DFT results

When LaYSc₈Ga₂N₁₂ [C2/m, no. 12] is calculated with DFT (PBEsol), the V/N is 12 Å³ per atom. We ran vdW-DF-cx on YNi₂B₂C (yttrium nickel borocarbide) [I4/mmm, no. 139] and found that its V/N is 11 Å³ per atom. We ran RPBE on Pb₂ScNbO₆ (PSN) [Amm2, no. 38] and found that its V/N is 15 Å³ per atom. When Cd₄Zn₄STe₇ [Cm, no. 8] (+2% biaxial strain in the (100) plane) is calculated with DFT (PBE), the strain-induced change in total energy is 4.508 meV per atom and the average in-plane normal stress (+ tensile, − compressive) is 1.132 GPa. When MoAg [R-3m] is calculated with r2SCAN meta-GGA (remark: doubtful: it includes the strain energy of another functional's geometry), the ΔE_f is 0.6 eV per atom. We ran PBE0 on Sb₄STe₅ [Pm, no. 6] (+3% uniaxial strain along [001]) and found that its calculated E_gap is 1.1 eV. When Rb₄CdAsP [R3m, no. 160] is calculated with r2SCAN+D3(BJ), the V/N is 41 Å³ per atom. When FeTeSe [Pmn2₁, no. 31] (+2% biaxial strain in the (001) plane, other dimensions held) is calculated with DFT (PBE), the mean distance to the closest neighbouring atom is 2.469 Å, the minimum first-shell distance around Se is 2.440 Å and the longest Se–X distance (X = first-shell neighbor) is 2.806 Å.